DFT (r2SCAN) gives the (10-1) surface of Ga7MoSi8O28 (P1) a surface energy γ of 1.14 J/m2.

DFT (r2SCAN) gives the (111) surface of Zr4AuIn3 (P4/mmm) a surface energy γ of 1.46 J/m2.

r2SCAN+rVV10 predicts that a (110)-oriented Cu2 Sn1 Te4 Tl2 surface (Fmm2) has a surface energy γ of 0.33 J/m2.

r2SCAN+rVV10 gives a (10-11)-oriented Re1 Si1 Ta1 surface (P-62m) a surface energy γ of 2.77 J/m2.

r2SCAN+rVV10 predicts that a (11-2)-oriented Ag3 I6 In1 surface (C2) has a surface energy γ of 0.22 J/m2.

DFT (r2SCAN) predicts that a (10-11)-oriented Ca7 F16 Pd1 surface (R-3m) has a surface energy γ of 0.51 J/m2.

DFT (r2SCAN) predicts that a (211)-oriented Mg3 O4 Sc1 surface (Pm-3m) has a surface energy γ of 0.32 J/m2.

DFT (r2SCAN) predicts that a (111)-oriented half-Heusler LiMgSb surface (remark: may be polar) has a surface energy γ of 0.56 J/m2.